DFT results

| Crystal | Space group | Method | Ta-site bond length averaged over the 10 nearest neighbours [Å] |
|---|---|---|---|
| Ni2WTaHf2Si6 | Cm | DFT (r2SCAN) | 2.630 |